Within r²SCAN, a sulfur-on-oxygen substitution in rhombohedral yttrium oxyfluoride is found to have a d_NN(S–Y) at q = -4 of 2.52 angstrom and a Δr(S) from the lattice site, q = -4 of 0.32 angstrom.